Computed values

Formula; System; Functional; Result
aqueous-phase [In(C6H5O7)(OH)(H2O)2]−; "distorted octahedral, singlet, ligand bound by 1 alcohol OH and 2 carboxyl O, protonated at coordinated alcohol O; ligand, in any protonation state: citrate"; B3LYP-D4/C-PCM with no outer waters; "bond distance from indium to the nearest carboxyl oxygen of the ligand 2.174 angstrom; length of the longest indium–carboxyl oxygen bond 2.185 angstrom; bond length from In to the ligand's alcohol OH 2.218 Å; In–O distance to the hydroxido ligand 2.048 angstrom; shortest In–O_w bond distance 2.270 angstrom; longest In–OH2 bond length 2.294 angstrom"
aqueous [In(C3H2O4)(OH)(H2O)3]; "octahedral, singlet, ligand bound by 2 carboxyl O; ligand, in any protonation state: malonate"; B3LYP-D4/C-PCM with no outer waters; "bond distance from indium to the nearest carboxyl oxygen of the ligand 2.142 angstrom; length of the longest indium–carboxyl oxygen bond 2.156 angstrom; In–O distance to the hydroxido ligand 2.053 angstrom; shortest In–O_w bond distance 2.289 angstrom; longest In–OH2 bond length 2.294 angstrom"